{"formula": "fifth intermediate in the aqueous cleavage of the Si-N bond of Si(NH2)F2-NH2 (a cluster model of silicon nitride) by HF with H3O⁺", "case": "3 further explicit waters, etchant at 1 mol/L, its parts already together, associative path; at this point: adduct", "xc": "B3LYP-D4/C-PCM", "Si-N bond distance (bond to the leaving group) [Å]": 1.928, "new Si–O bond length [Å]": 1.759, "angle between the newly bound group and the leaving group at the reaction center [deg]": 91}
{"formula": "second transition state of Si-N bond breaking during aqueous etching of SiCN with HF (modeled by the Si(CH3)2(NH2)-NHSiH3 cluster)", "case": "3 further explicit waters, etchant at 1 mol/L, associative path; at this point: H transfer", "xc": "B3LYP-D4/C-PCM", "Si-N bond distance (bond to the leaving group) [Å]": 1.920, "imaginary frequency (absolute value) [1/cm]": 771}